HSEsol gives the Pd-Sn-Bi compound PdSn6Bi2 (P31m) a density of states within about 0.4 eV of the Fermi energy of 0.384 states/eV per atom. PET-OMAD-S (machine-learned potential) predicts that a Ti_Zr center in Zr-Rh-Ag compound Zr2Rh2Ag (P4/mbm) (on 1 of 12 sublattice sites) has a ΔE_sub of 0.37 eV. DFT-PBEsol predicts that a (110)-oriented surface of Cr-Fe-Al compound Cr2FeAl (F-43m) (t_film = 8.0 Å) (remark: doubtful) has a magnetic moment of 0.44 μB per atom. PET-OMAD-S (machine-learned potential) predicts that the Sr-Ca-Zn-Sn compound SrCaZn2Sn2 (P3m1) (remark: without LO-TO splitting) has a highest phonon wavenumber at q = 0 (without LO–TO splitting) of 190 1/cm. mTASK gives a (11-20)-oriented surface of GaBN2 (P3m1) (t_film = 8.6 Å) an ionization potential (IP) of 4.94 eV. hybrid DFT (HSE06) predicts that the (100) surface of CsRb4Br5 (I4/mmm) (9.8 Å film) has a computed band gap of 4.79 eV. r²SCAN+rVV10 predicts that the Rh-Ni compound Rh4Ni5 (I4/mmm) (remark: doubtful: it includes the strain energy of another functional's geometry) has a ΔH_f of 0.03 eV atom⁻¹. DFT (LDA) predicts that a (110)-oriented slab of Ti-Nb compound TiNb (ca. 10 Å thick, outermost niobium exchanged for tantalum) has a density of states within about 0.2 eV of the Fermi energy of 1.752 states/eV per atom.